Simulation summary

gas-phase reaction SiMe2(OMe)2 + NH3 → SiMe2(NH2)(OMe) + MeOH; CCSD(T)//PBE0-D3(BJ) (remark: not checked against measurements; the barrier from the reactants' complex may be much higher); activation enthalpy at 298 K (one step, from separated reactants) 135.3 kJ/mol
CH₃C(O)NCH₂* + O* → CH₃C(O)NCH* + OH* step on the (111) surface of Rh; harmonic transition-state theory on optB88-vdW//rev-vdW-DF2 (remark: the same calculation in rev-vdW-DF2 missed its lab check on barriers); log10 of the forward rate constant in s⁻¹ (200 °C, per site at unit coverages) -1.5; log10 of the forward rate constant in s⁻¹ (300 °C, per site at unit coverages) 1.2; log10 of the forward rate constant in s⁻¹ (400 °C, per site at unit coverages) 3.0; log10 of the backward rate constant in s⁻¹ (300 °C, per site at unit coverages) 4.2
reaction AlH(Cp)* → Al(Cp)* + H* on Al/Co-terminated CoAl(110); rev-vdW-DF2; Al-H distance in the transition state (breaking bond) 2.36 Å; magnitude of the transition state's imaginary frequency (rigid slab) 246 cm-1; net Bader charge on the adsorbate in the transition state -0.35 e; zero-point correction to the forward barrier -0.02 eV
single tungsten adatom on the clean (100) surface of germanium with a p(2×2) buckled-dimer reconstruction, surface reaction allowed; rev-vdW-DF2 (remark: the same calculation in r2SCAN+rVV10 missed its lab check; it reacts with the surface, and a lower structure may well be missing); binding energy against the free atom (positive if bound) 6.10 eV